CrB-type nickel monoboride, -3% uniaxial strain parallel to [010]
functional: HISS
remark: without LO-TO splitting
highest zone-center phonon frequency: 832 cm-1

NbRhCu₄ (F4̄3m), under an applied pressure of 3 GPa
functional: r²SCAN
remark: without LO-TO splitting
highest zone-center phonon frequency: 398 cm-1

Pb₄MgS₃Se₂ (I4mm)
functional: r²SCAN
remark: without LO-TO splitting
highest zone-center phonon frequency: 286 cm-1

Na₃MnH₆ (R3̄), biaxially strained by -2.4% in the (112̄0) plane
functional: CHGNet 0.3.0 (machine-learned potential)
remark: without LO-TO splitting
highest zone-center phonon frequency: 2032 cm-1

LaFe₂C₂ (I4/mmm)
functional: MACE-MPA-0 (machine-learned potential)
remark: without LO-TO splitting
highest zone-center phonon frequency: 555 cm-1

InGaAlAs3 (Cm)
functional: r²SCAN
remark: without LO-TO splitting
highest zone-center phonon frequency: 352 cm-1

InAl7N5AsP2 (Pm), +2% uniaxial strain along [010], other dimensions held
functional: PET-OMAD-S (machine-learned potential)
remark: without LO-TO splitting
highest zone-center phonon frequency: 706 cm-1

Mg₃Y (Pm3̄m)
functional: PBEsol
remark: without LO-TO splitting
highest zone-center phonon frequency: 228 cm-1

Zr₃S₂SeTe₃ (Cm), under an applied pressure of 6 GPa
functional: r2SCAN+D3(BJ)
remark: without LO-TO splitting
highest zone-center phonon frequency: 330 cm-1

Ba₂AlBiO₆ (Fm3̄m)
functional: PBEsol
remark: without LO-TO splitting
highest zone-center phonon frequency: 676 cm-1

AgCuSb (F-43m)
functional: PET-OMAD-S (machine-learned potential)
remark: without LO-TO splitting
highest zone-center phonon frequency: 183 cm-1

AuZn₂AlTe₄ (I4̄2m)
functional: r²SCAN
remark: without LO-TO splitting
highest zone-center phonon frequency: 312 cm-1